Simulation summary

r2SCAN predicts that intermetallic YSc2Ni3 (P4/mmm, No. 123) has a ρ_0 × λ (∥ c) of 8.871 10⁻¹⁶ Ω m².